First-principles data

## rhombohedral Ti3NiS6(11-20) (R-3), 11.5 Å thick
r2SCAN+rVV10 results
work function: 5.52 eV